Computed values

- a-InGaZnO$_{4}$ (cooled at 270 K/ps) with interstitial H, mean over O sites bonded to 2 Ga + 2 Zn: r2SCAN (remark: a learned potential made the glass; not checked against measurements) energy relative to the mean O site, charge state +1 0.33 eV